When BCuO2 (I-42d, #122) is calculated with DFT-r2SCAN, the specific heat at constant volume at 298 K is 0.590 J g⁻¹ K⁻¹.
We ran DFT-r2SCAN on F4PdRb2 (P4/mmm, #123) and found that its specific heat at constant volume at 298 K is 0.442 J g⁻¹ K⁻¹.